First-principles data

- γ-Si3N4 (space group Fd-3m): SCAN (remark: doubtful: it includes the strain energy of another functional's geometry) relative total energy (P63/m phase taken as zero) 160.1 meV per atom